Computed values

crystal, space group, theory, calculated band gap [eV], experiment
NiNbO4, P2/c, DFT-HSE06, 1.48, -
NaPb₂LaS₄, "I4/mmm, No. 139", DFT-HSE06, 1.37, -
Al2Si2O7, C2/m, DFT-r2SCAN, 6.22, -
CaMn₂O₄, "I4₁/a, No. 88", DFT-HSE06, 3.47, -
AgPdF₄, "C2/m, No. 12", DFT-HSE06, 1.53, -
rock-salt AgF, Fm-3m, DFT-r2SCAN, 0.00, band gap 2.8 eV
K₂ZnBr₃Cl, "P2₁/m, No. 11", r²SCAN+rVV10, 4.37, -
NiPt6Zn, P4/mmm, DFT-r2SCAN, 0.00, -
Ta2NbO6, P42/mnm, DFT-r2SCAN, 0.38, -
La₃NiRh₂In₂Sn, "Amm2, No. 38", DFT-r2SCAN, 0.00, -
ScPdAgZn, "F4̄3m, No. 216", DFT-r2SCAN, 0.00, -
BiCdO₃, "R3, No. 146", DFT-HSE06, 1.78, -
LiMnH₄P₄O₁₄, "P1̄, No. 2", DFT-HSE06, 3.98, -
Tl₂Y₂ZrSe₆, "C2/m, No. 12", r²SCAN+rVV10, 1.17, -
Ca₂TiPt₄Ga₃, "P4̄m2, No. 115", DFT-r2SCAN, 0.00, -
BaLa₂CrO₅, "Immm, No. 71", r²SCAN+U, 0.21, -
Sn(SO4)2, C2/m, DFT-HSE06, 4.95, -
Rb₂Ge₂O₃, "I2₁3, No. 199", DFT-HSE06, 2.55, -
Ba₃AgSn₃, "C2/m, No. 12", DFT-HSE06, 0.00, -
Li₂Cu₅Si₄O₁₄, "P1̄, No. 2", DFT-HSE06, 4.08, -
Ba₄Y₂Cu₅PdO₁₄, "Fmmm, No. 69", DFT-HSE06, 0.00, -
Sr₂LuNbO₆, "P2₁/c, No. 14", DFT-HSE06, 4.88, -
BaSrSi, Pnma, DFT-HSE06, 0.91, -
CuAu-ordered InAlAs₂, -, DFT-HSE06, 1.53, -